Computed values

gas-phase reaction CrCp2 + HF → CrCpF + CpH by ωB97M-V//PBE0-D3(BJ) (remark: not checked against measurements; unsure, as CCSD(T) disagrees; a ground state's spin is unsure) => Gibbs free energy of reaction at 700 K and 1 bar 2 kJ mol⁻¹